Relaxed structures from a DFT study of Zn on Ga's site at the perfect screw dislocation in GaAs (F-43m)

They can include metastable forms and reference structures, such as a clean host or a free molecule. Learned potentials proposed many of the starting structures, and made any amorphous part.

The defect in the dipole's cell (As288Ga287Zn, charge -1), relaxed in r2SCAN:
576
Lattice="21.2493 -19.6576 2.0034 20.655 19.6576 -2.0062 0 0 16.0337" pbc="T T T"
Ga 30.114 10.231 -0.986
As 27.785 9.457 -0.777
Ga 13.844 6.891 -0.677
As 13.848 9.343 -0.736
As 25.474 6.185 -0.602
Ga 16.16 10.18 -0.585
Ga 23.129 10.26 -0.58
Ga 25.432 13.557 -0.598
As 18.515 6.125 -0.512
Ga 20.826 6.966 -0.506
As 20.815 9.421 -0.532
As 16.159 12.634 -0.532
As 23.117 12.717 -0.504
Ga 18.465 13.479 -0.453
As 18.441 15.932 -0.292
Ga 20.737 16.787 -0.276
Ga 40.713 0.404 0.038
As 20.652 19.237 -0.013
Ga 5.783 0.484 0.116
Ga 33.69 0.322 0.251
Ga 14.121 -2.952 0.374
Ga 27.972 -2.784 0.416
As 5.686 2.924 0.387
Ga 35.984 3.624 0.447
As 33.674 2.786 0.605
Ga 8.002 3.697 0.619
As 11.852 -3.88 0.688
As 31.453 -0.577 0.697
As 8.011 6.162 0.732
As 30.435 -6.95 0.849
Ga 11.813 -6.296 0.767
Ga 31.306 6.938 0.876
As 10.344 9.395 0.99
As 31.296 9.401 0.967
As 9.462 -6.97 1.113
Ga 28.981 3.736 1.117
As 28.97 6.185 1.148
Ga 10.332 6.938 1.064
Ga 12.684 10.14 1.244
Ga 32.77 -6.219 1.258
As 12.726 2.786 1.326
Ga 26.622 10.275 1.268
As 32.773 -3.78 1.383
As 15.02 6.09 1.375
Ga 24.309 6.995 1.414
As 17.328 9.378 1.436
As 24.301 9.453 1.405
As 26.618 12.738 1.357
Ga 7.037 -2.767 1.53
As 26.672 2.913 1.497
Ga 15.031 3.634 1.512
As 21.994 6.159 1.504
Ga 17.335 6.923 1.471
Ga 19.64 10.219 1.477
As 19.627 12.673 1.544
Ga 14.999 13.433 1.476
Ga 21.935 13.516 1.528
As 4.737 -3.64 1.59
Ga 22.017 3.702 1.629
Ga 35.062 -2.936 1.674
As 10.707 -0.565 1.656
As 19.712 2.854 1.66
As 21.898 15.969 1.699
Ga 26.66 0.455 1.771
As 24.379 -0.387 1.933
Ga 12.942 0.371 1.909
Ga 19.792 0.406 1.945
As 17.499 -0.449 2.01
Ga 2.275 0.439 2.013
As 35.048 -0.487 2.082
As 6.951 -0.332 2.1
Ga 37.315 0.378 2.095
As 20.002 -16.803 2.303
Ga 22.305 -15.951 2.313
As 22.197 -3.684 2.273
Ga 17.568 -2.901 2.263
Ga 24.499 -2.827 2.305
As 22.285 -13.497 2.445
As 19.927 -6.982 2.435
Ga 22.238 -6.138 2.436
As 15.268 -3.75 2.396
As 37.183 2.824 2.402
Ga 4.532 3.733 2.409
Ga 17.63 -12.736 2.495
Ga 24.597 -12.659 2.516
As 17.625 -10.278 2.54
As 24.598 -10.201 2.543
Ga 19.938 -9.439 2.489
Ga 15.28 -6.204 2.533
As 15.317 -13.57 2.593
As 26.925 -6.902 2.597
As 29.295 -3.636 2.583
Ga 10.609 -2.912 2.608
Ga 26.913 -9.356 2.676
As 9.174 3.013 2.722
Ga 32.514 3.62 2.699
Ga 12.969 -9.479 2.752
As 12.97 -7.028 2.768
Ga 29.265 -6.096 2.785
As 32.479 6.089 2.823
Ga 30.118 10.239 3.021
Ga 30.149 0.431 3.055
Ga 9.07 0.608 3.069
As 30.173 2.875 3.061
As 11.526 6.106 3.139
Ga 8.29 -6.1 3.182
Ga 11.523 3.641 3.227
Ga 27.803 6.975 3.201
As 27.794 9.44 3.232
As 33.949 -7.082 3.265
Ga 13.849 6.904 3.347
As 13.844 9.357 3.298
As 8.313 -3.628 3.363
Ga 31.615 -2.993 3.392
As 25.479 6.18 3.404
Ga 16.16 10.181 3.432
Ga 23.123 10.253 3.428
Ga 25.426 13.548 3.403
Ga 25.5 3.724 3.503
As 18.505 6.115 3.498
Ga 20.818 6.959 3.502
As 20.809 9.415 3.478
As 16.155 12.634 3.492
As 23.112 12.71 3.504
As 36.247 -3.773 3.645
As 16.216 2.815 3.577
As 23.191 2.889 3.644
Ga 18.529 3.66 3.631
Ga 18.461 13.481 3.565
Ga 38.538 -2.91 3.746
Ga 3.541 -2.832 3.657
As 18.434 15.934 3.735
Ga 20.729 16.791 3.746
As 27.917 -0.395 3.775
Ga 23.247 0.438 3.911
As 38.509 -0.459 4.033
As 3.379 -0.392 4.003
As 20.964 -0.421 3.964
Ga 16.26 0.375 3.953
Ga 40.781 0.404 4.048
As 20.652 19.239 4.04
As 13.932 -0.48 4.06
Ga 5.647 0.441 4.082
Ga 21.034 -2.87 4.245
Ga 33.98 0.357 4.154
As 23.478 -16.769 4.293
Ga 18.832 -15.989 4.343
As 18.735 -3.725 4.281
Ga 18.763 -6.179 4.432
As 25.696 -3.646 4.369
Ga 14.075 -2.925 4.381
Ga 28.016 -2.821 4.427
As 31.787 -0.677 4.435
As 5.708 2.91 4.398
As 18.809 -13.533 4.478
As 25.763 -13.472 4.528
Ga 21.119 -12.692 4.459
As 21.11 -10.236 4.495
Ga 23.424 -9.397 4.53
As 16.453 -7.021 4.523
As 23.416 -6.94 4.466
Ga 35.994 3.63 4.467
Ga 14.147 -12.767 4.641
Ga 16.458 -9.476 4.561
Ga 25.735 -6.103 4.554
As 33.687 2.783 4.635
Ga 28.077 -12.651 4.698
As 14.146 -10.313 4.708
As 28.081 -10.201 4.704
As 11.742 -3.662 4.673
Ga 7.996 3.836 4.681
Ga 11.759 -6.149 4.767
As 7.989 6.257 4.758
Ga 30.411 -9.427 4.941
As 30.425 -6.977 4.862
Ga 31.295 6.925 4.882
As 10.344 9.41 5.004
As 31.29 9.39 4.969
As 9.453 -6.952 5.127
Ga 10.336 6.956 5.073
Ga 28.983 3.626 5.204
As 28.982 6.109 5.151
Ga 32.781 -6.329 5.25
Ga 12.674 10.172 5.28
Ga 26.613 10.275 5.263
As 32.824 -3.922 5.353
As 12.718 2.737 5.366
As 15.014 6.075 5.393
Ga 24.306 6.986 5.42
As 24.298 9.444 5.409
As 26.604 12.731 5.361
Ga 7.054 -2.808 5.505
As 26.655 2.895 5.509
Ga 15.028 3.611 5.535
As 21.991 6.155 5.508
Ga 17.331 6.917 5.484
As 17.326 9.375 5.45
Ga 19.639 10.218 5.488
Ga 14.985 13.44 5.496
Ga 21.939 13.52 5.538
As 4.741 -3.655 5.593
Ga 22.018 3.701 5.63
As 19.629 12.674 5.557
Ga 35.085 -2.973 5.661
Ga 9.031 0.558 5.677
As 19.712 2.852 5.662
As 21.905 15.976 5.711
Ga 26.752 0.452 5.783
As 24.436 -0.387 5.927
Ga 19.781 0.401 5.915
As 17.497 -0.46 5.952
As 6.822 -0.387 6.034
As 35.161 -0.523 6.052
Ga 12.845 0.331 6.124
Ga 2.284 0.441 6.074
Ga 37.395 0.371 6.085
As 20.014 -16.804 6.31
Ga 22.312 -15.955 6.319
As 22.208 -3.682 6.283
Ga 17.559 -2.908 6.256
Ga 24.513 -2.827 6.315
As 19.929 -6.98 6.448
Ga 22.242 -6.137 6.447
As 15.26 -3.76 6.375
As 37.198 2.811 6.407
Ga 4.531 3.734 6.394
As 22.291 -13.5 6.453
Ga 17.633 -12.732 6.506
Ga 24.601 -12.659 6.527
Ga 19.939 -9.436 6.5
Ga 15.277 -6.214 6.528
As 15.321 -13.568 6.613
As 17.626 -10.275 6.554
As 24.593 -10.206 6.551
As 26.906 -6.928 6.604
As 29.237 -3.665 6.59
Ga 12.961 -9.485 6.727
Ga 26.912 -9.383 6.68
As 12.959 -7.029 6.714
As 9.168 2.873 6.656
Ga 29.231 -6.118 6.788
Ga 10.606 -3.014 6.82
Ga 32.443 3.623 6.759
As 32.466 6.095 6.833
As 31.678 -0.626 6.975
Ga 30.11 10.228 7.025
As 10.691 -0.589 7.078
As 11.509 6.106 7.144
Ga 8.269 -6.11 7.199
Ga 31.576 -3.05 7.231
As 30.121 2.852 7.213
Ga 11.479 3.644 7.204
Ga 27.788 6.987 7.175
As 27.784 9.443 7.218
As 33.922 -7.042 7.323
As 13.839 9.359 7.312
As 8.27 -3.652 7.4
As 25.475 6.168 7.405
Ga 13.839 6.901 7.356
Ga 16.156 10.185 7.444
Ga 23.13 10.258 7.433
Ga 25.432 13.557 7.411
Ga 25.494 3.71 7.535
As 18.516 6.123 7.506
Ga 20.827 6.963 7.51
As 20.816 9.418 7.485
As 16.145 12.64 7.507
As 23.119 12.715 7.512
As 16.243 2.815 7.591
As 23.18 2.884 7.648
Ga 18.543 3.67 7.637
Ga 18.454 13.482 7.575
As 36.216 -3.769 7.677
Ga 3.552 -2.823 7.663
As 18.417 15.934 7.748
Ga 38.508 -2.908 7.767
Ga 20.717 16.787 7.754
As 27.769 -0.41 7.879
Ga 23.228 0.433 7.889
As 14.183 -0.504 8.044
As 3.477 -0.38 8.032
As 20.93 -0.42 7.957
Ga 33.808 0.301 7.966
Ga 16.425 0.379 7.952
As 20.627 19.235 8.042
As 38.447 -0.463 8.091
Ga 40.724 0.4 8.083
Ga 5.781 0.486 8.143
Ga 21.024 -2.867 8.247
Ga 29.96 0.567 8.249
As 23.476 -16.764 8.31
As 18.722 -3.719 8.285
Ga 18.839 -15.99 8.351
Ga 18.753 -6.175 8.44
As 25.689 -3.658 8.381
Ga 14.119 -2.954 8.389
As 5.687 2.927 8.408
As 18.812 -13.536 8.485
As 25.767 -13.468 8.541
Ga 21.12 -12.695 8.465
As 21.11 -10.24 8.503
Ga 23.423 -9.401 8.541
As 16.441 -7.013 8.532
As 23.411 -6.947 8.477
Ga 28.005 -2.822 8.474
Ga 35.972 3.605 8.46
Ga 16.448 -9.471 8.571
Ga 25.726 -6.109 8.565
As 33.665 2.735 8.62
Ga 8.003 3.703 8.64
Ga 14.133 -12.75 8.652
Ga 28.074 -12.626 8.744
As 14.127 -10.284 8.715
As 28.079 -10.179 8.732
As 11.851 -3.882 8.703
Ga 11.811 -6.298 8.782
As 8.012 6.17 8.753
As 30.406 -6.947 8.871
Ga 31.293 6.953 8.896
Ga 30.412 -9.405 8.956
As 10.338 9.414 9.012
As 31.295 9.413 8.981
As 9.46 -6.973 9.126
Ga 10.333 6.952 9.085
Ga 28.957 3.826 9.195
As 28.945 6.251 9.167
Ga 32.714 -6.151 9.264
As 12.728 2.786 9.343
Ga 12.657 10.218 9.269
Ga 26.62 10.28 9.266
As 32.686 -3.685 9.379
As 15.024 6.089 9.394
Ga 24.311 6.99 9.424
As 24.303 9.449 9.415
As 26.62 12.741 9.362
Ga 7.039 -2.767 9.546
As 26.666 2.901 9.525
Ga 15.034 3.632 9.53
As 21.997 6.154 9.516
Ga 17.339 6.923 9.49
As 17.331 9.379 9.456
Ga 19.643 10.218 9.494
Ga 14.963 13.476 9.497
Ga 21.937 13.514 9.544
As 4.739 -3.641 9.605
Ga 22.017 3.698 9.642
As 19.628 12.672 9.561
Ga 35.01 -2.922 9.664
As 10.71 -0.565 9.672
As 19.711 2.851 9.673
As 21.897 15.966 9.715
Ga 26.6 0.429 9.838
As 24.327 -0.396 9.946
Ga 12.945 0.371 9.925
As 17.496 -0.453 10.021
As 34.853 -0.49 10.046
Ga 19.788 0.403 9.953
As 6.956 -0.332 10.12
Ga 2.257 0.438 10.051
Ga 37.173 0.359 10.09
As 20.006 -16.806 10.325
Ga 22.307 -15.952 10.334
As 22.193 -3.69 10.287
Ga 17.568 -2.903 10.277
Ga 24.495 -2.832 10.32
As 15.267 -3.75 10.411
As 37.159 2.81 10.418
Ga 4.53 3.735 10.43
As 22.285 -13.497 10.464
Ga 17.625 -12.744 10.51
Ga 24.596 -12.658 10.535
Ga 19.934 -9.443 10.506
As 19.924 -6.987 10.452
Ga 15.28 -6.204 10.549
Ga 22.235 -6.142 10.455
As 15.31 -13.584 10.607
As 17.621 -10.284 10.557
As 24.595 -10.2 10.562
As 26.91 -6.9 10.618
As 29.261 -3.616 10.603
Ga 10.611 -2.911 10.624
Ga 26.908 -9.352 10.696
As 9.176 3.015 10.739
Ga 32.466 3.645 10.74
Ga 12.969 -9.475 10.769
As 12.97 -7.025 10.783
Ga 29.235 -6.072 10.804
Ga 30.097 0.581 10.767
As 32.482 6.111 10.832
Ga 30.119 10.252 11.037
Ga 9.075 0.61 11.085
As 30.119 3.002 11.139
Ga 8.292 -6.1 11.195
Ga 11.526 3.644 11.243
As 11.527 6.111 11.154
Ga 27.775 7.041 11.213
As 27.784 9.487 11.245
As 33.891 -6.976 11.303
As 13.841 9.377 11.295
As 8.316 -3.629 11.376
Ga 31.533 -2.771 11.377
As 25.473 6.188 11.419
Ga 13.847 6.918 11.353
Ga 16.157 10.198 11.442
Ga 23.129 10.25 11.441
Ga 25.431 13.543 11.416
Ga 25.491 3.729 11.518
As 18.511 6.112 11.513
Ga 20.824 6.955 11.517
As 20.815 9.411 11.491
As 16.146 12.653 11.497
As 23.117 12.706 11.516
As 16.22 2.811 11.592
Ga 18.533 3.656 11.647
Ga 18.455 13.489 11.574
As 36.166 -3.73 11.679
Ga 3.541 -2.835 11.673
As 23.182 2.892 11.661
As 18.417 15.943 11.736
Ga 38.471 -2.896 11.77
As 27.907 -0.297 11.807
Ga 20.718 16.791 11.754
Ga 23.213 0.441 11.926
As 3.384 -0.396 12.022
As 20.941 -0.423 11.98
Ga 16.265 0.372 11.969
As 20.627 19.24 12.034
As 13.936 -0.48 12.077
As 38.359 -0.45 12.07
Ga 5.65 0.442 12.099
Ga 40.674 0.397 12.076
Ga 33.664 0.287 12.175
As 23.475 -16.769 12.316
As 18.733 -3.726 12.297
Ga 21.032 -2.871 12.26
Ga 18.813 -16.002 12.357
Ga 18.762 -6.179 12.45
As 25.695 -3.627 12.388
Ga 14.079 -2.923 12.397
Ga 27.991 -2.719 12.422
As 31.422 -0.564 12.396
As 5.709 2.91 12.415
As 18.8 -13.543 12.494
As 25.764 -13.467 12.547
Ga 21.112 -12.697 12.476
As 21.108 -10.239 12.513
Ga 23.423 -9.394 12.549
As 16.454 -7.019 12.539
As 23.417 -6.936 12.486
Ga 35.961 3.619 12.477
Ga 16.459 -9.474 12.578
Ga 25.734 -6.084 12.578
As 33.662 2.762 12.633
Ga 14.148 -12.758 12.655
Ga 28.078 -12.64 12.718
As 14.149 -10.305 12.723
As 28.084 -10.186 12.723
As 11.745 -3.657 12.69
Ga 7.998 3.838 12.697
Ga 11.762 -6.142 12.783
As 7.991 6.26 12.773
As 30.416 -6.933 12.878
Ga 31.299 6.948 12.899
Ga 30.41 -9.391 12.961
As 10.346 9.419 13.012
As 31.296 9.41 12.986
As 9.455 -6.942 13.144
Ga 10.338 6.963 13.086
Ga 28.94 3.784 13.183
As 28.954 6.225 13.166
Ga 32.73 -6.145 13.301
Ga 12.674 10.191 13.273
Ga 26.611 10.284 13.293
As 32.683 -3.695 13.447
As 12.721 2.737 13.38
As 15.017 6.073 13.395
Ga 24.306 6.992 13.438
As 24.298 9.449 13.43
As 26.604 12.737 13.385
Ga 7.059 -2.81 13.519
As 26.65 2.928 13.527
Ga 15.031 3.609 13.545
As 21.993 6.157 13.528
Ga 17.333 6.917 13.495
As 17.329 9.376 13.455
Ga 19.643 10.218 13.498
Ga 14.984 13.463 13.504
Ga 21.943 13.518 13.548
As 4.747 -3.66 13.604
Ga 22.016 3.703 13.65
As 19.632 12.675 13.561
Ga 34.99 -2.91 13.713
Ga 9.037 0.558 13.69
As 19.711 2.853 13.682
As 21.909 15.975 13.712
Ga 26.695 0.471 13.784
As 24.396 -0.375 13.94
Ga 19.781 0.403 13.94
As 17.498 -0.458 13.974
As 6.83 -0.389 14.047
Ga 12.849 0.331 14.141
Ga 2.267 0.439 14.077
Ga 37.186 0.359 14.143
As 34.882 -0.475 14.153
As 19.99 -16.808 14.329
Ga 22.297 -15.962 14.337
As 22.201 -3.68 14.302
Ga 17.561 -2.905 14.274
Ga 24.502 -2.813 14.327
As 15.262 -3.756 14.393
As 37.164 2.813 14.425
Ga 4.527 3.732 14.408
As 22.286 -13.504 14.47
Ga 17.625 -12.738 14.521
Ga 24.598 -12.656 14.544
Ga 19.937 -9.437 14.517
As 19.928 -6.981 14.466
Ga 15.28 -6.209 14.544
Ga 22.24 -6.135 14.465
As 15.313 -13.573 14.625
As 17.624 -10.278 14.57
As 24.597 -10.2 14.569
As 26.921 -6.904 14.624
As 29.245 -3.598 14.602
Ga 12.967 -9.473 14.742
Ga 26.917 -9.365 14.698
As 12.963 -7.019 14.73
As 9.17 2.872 14.67
Ga 32.483 3.649 14.722
Ga 29.249 -6.064 14.813
Ga 10.608 -3.013 14.838
As 32.486 6.116 14.843
As 10.694 -0.588 15.096
As 30.149 2.966 15.08
Ga 8.271 -6.108 15.219
Ga 11.481 3.643 15.217
As 11.511 6.104 15.155
Ga 27.788 7.006 15.221
As 33.925 -7.02 15.301
As 8.271 -3.65 15.418
Zn 29.925 0.643 15.435
Ga 31.484 -2.807 15.476
Ga 25.488 3.729 15.538
As 16.242 2.818 15.608
As 36.212 -3.744 15.676
Ga 3.557 -2.827 15.672
As 23.181 2.891 15.672
Ga 18.542 3.672 15.655
Ga 38.507 -2.902 15.775
As 27.793 -0.382 15.846
Ga 23.234 0.44 15.919
As 3.48 -0.382 16.029
As 20.934 -0.413 15.986
Ga 16.426 0.382 15.973
As 14.184 -0.502 16.065
As 38.431 -0.453 16.068
As 23.47 -16.767 16.323
As 18.723 -3.715 16.304
Ga 21.025 -2.862 16.267
Ga 18.815 -15.999 16.367
As 25.676 -3.656 16.4
As 18.802 -13.542 16.501
Ga 21.113 -12.699 16.481
As 21.109 -10.243 16.52
As 16.445 -7.007 16.549
As 23.413 -6.946 16.493
Ga 18.756 -6.17 16.458
As 25.766 -13.47 16.556
Ga 16.454 -9.463 16.587
Ga 23.422 -9.401 16.557
Ga 25.729 -6.107 16.582
Ga 14.144 -12.732 16.664
As 14.134 -10.271 16.731
As 28.083 -10.179 16.746
Ga 28.073 -12.627 16.759
Ga 30.417 -9.407 16.968
